First-principles data

Er impurity replacing Hf at the 180° DW on (010) in the polar o-phase (Pca2_1) of Hf0.5Zr0.5O2, with the tetragonal pattern reversed and the polar layers in register, which is locally Pbca, cations ordered in planes that alternate along c, charge -1, defect at (0, 0, 0) of the non-polar parent's cell, one defect per 53 Å² of wall, wall moving with oxygen crossing the cation plane | LDA on r2SCAN+rVV10 geometries (remark: not checked against measurements) | pristine-wall migration barrier for the same area of wall: 0.766 eV